* bare Mo(110) surface, one impact of a neutral 5 eV F atom, normal impact on a slab at 0 K, aimed 0.1 Å away from the topmost Mo, with a top Mo atom 0.10 Å off the incident axis and another Mo, 2.1 Å deep, 1.47 Å off it: r2SCAN molecular dynamics (remark: the total energy wasn't well conserved; one trajectory, not a mean) largest recoil energy imparted to any one molybdenum atom of the target 3.48 eV